First-principles data

With hybrid DFT (HSE06), we obtain for ZnLa2C2 (I4/mmm) (remark: doubtful: it includes the strain energy of another functional's geometry) a formation energy of -0.03 eV/atom.